First-principles data

[r2SCAN] Sn2CdO2Br2, N substituting for O in a sheet, 10% N-doped: ionization potential = 6.00 eV
[optB88-vdW] (001) Ti2As surface (No. 139), film thickness 21.1 Å (remark: doubtful: it includes the strain energy of another functional's geometry): surface energy = 1.74 J/m2
[HSE06] HgZn5Se3Te3 (Cm), neutral Zn vacancy (site 4 of 5), 36-atom cell: calculated widest gap near the Fermi level = 1.282 eV, calculated gap between filled and empty levels = 0.000 eV
[optB88-vdW] Ti4Pt3 (R-3), Hf substituting for Ti (site 2 of 3), 1 in 16: density of states within about 0.4 eV of the Fermi level = 1.101 states/eV per atom